At the r2SCAN level, Al5P2AsN2 (I-4m2, #119) (under 6 GPa) shows a (V − V_0)/V_0 of -4.540 %.
At the PBEsol level, MgSiAsP (I2_12_12_1, #24) (remark: without LO-TO splitting) shows a maximum zone-center phonon frequency (no LO-TO splitting) of 464 cm-1.
According to HSE06+D3(BJ), Hf3ZrS8 (P-3m1, #164) has a volume per atom of 21 Å3/atom.
According to r2SCAN, Pt7Ni2 (P-31m, #162) has a volume per atom of 15 Å3/atom.
According to PBEsol, HfSiC2 (Cm, #8) (remark: doubtful) has a low-frequency dielectric constant of 17.
According to SevenNet-0 (machine-learned potential), LiMgBN2 (I-4m2, #119) has a ΔH_f of -1.0 eV/atom.
According to SevenNet-0 (machine-learned potential), Zr2V2W3 (R-3m) (remark: without LO-TO splitting) has a maximum zone-center phonon frequency (no LO-TO splitting) of 245 cm-1.
At the MACE-MPA-0 (machine-learned potential) level, WMoO6 (R3m, #160) shows a G_Hill of 40.98 GPa, a Young's modulus (Voigt–Reuss–Hill average) of 109.9 GPa, an elastic stiffness constant C11 of 193.1 GPa, an elastic stiffness constant C12 of 88.49 GPa, an elastic stiffness constant C13 of 78.38 GPa and an elastic stiffness constant C33 of 163.3 GPa.
According to HSE06, LaZrNi2 (Amm2, #38) has a ΔH_f of -0.3 eV/atom.
At the r²SCAN+SOC level, ScZrV2Sb2 (I4mm, #107) shows a mean density of states in a window of roughly ±0.2 eV centred on E_F of 0.529 states/eV per atom.
According to PBEsol, In2PAs (R3m) has a ΔH_f of -0.2 eV/atom.
At the rVV10 level, Bi2S2Te (C2/m, #12) (uniaxially strained by -1.5% along [100]) (remark: doubtful: it relaxed to a cell whose proportions differ from the given one's by over 8%) shows a frequency of the lowest Γ-point optical mode (negative values denote imaginary frequencies) of 42.73 cm-1.